DFT results

Q: What does r2SCAN+rVV10 give for a shorted capacitor of polar (Pca21) HfO2 (001) between Ag(111) electrodes (8 cation planes thick, fcc Ag strained to fit the film, abrupt single-domain model, polarization counted from cubic fluorite, at the interface that the polarization points toward) (remark: not checked against measurements)?
A: The surface density of contacts between the film's O and the electrode's Ag is 3.8 per nm², the shortest distance from a film oxygen atom to an electrode silver atom is 2.46 angstrom, the mean contact distance d(O_film–Ag_electrode) is 2.46 angstrom, the surface density of contacts between the film's Hf and the electrode's Ag is 22.9 per nm², the shortest distance from a film hafnium atom to an electrode silver atom is 2.94 angstrom and the mean contact distance d(Hf_film–Ag_electrode) is 3.27 angstrom.

Task: estimate the r2SCAN+rVV10 result for ferroelectric t-PbTiO₃(001) (P4mm) between (001)-oriented silver plates with no voltage across them (17 cation planes thick, ending in TiO2, fcc Ag strained to fit the film, abrupt single-domain model, at the interface that the polarization points away from) (remark: not checked against measurements; the electrode is strained by up to 5.0%).
Answer: surface density of contacts between the film's O and the electrode's Ag 13.3 per nm², shortest distance from a film oxygen atom to an electrode silver atom 2.28 angstrom, mean contact distance d(O_film–Ag_electrode) 2.28 angstrom, surface density of contacts between the film's Ti and the electrode's Ag 26.6 per nm², shortest distance from a film titanium atom to an electrode silver atom 3.22 angstrom and mean contact distance d(Ti_film–Ag_electrode) 3.22 angstrom